CuKSe (Cmcm, No. 63) was studied in r²SCAN+D3(BJ)-ATM, where its ΔH_f equals -0.74 eV per atom.
LaPt2ScZn (I-4m2, No. 119) was studied in PET-OMAD-S (machine-learned potential), where its ΔH_f equals -0.97 eV per atom.
Within GGA-PBEsol, LiPdZr4 (P4/mmm, No. 123) is found to have a ΔH_f of -0.18 eV per atom.
Within PET-OMat-S (machine-learned potential), Ga2AlBN4 (P-42m) is found to have a ΔH_f of -0.73 eV per atom.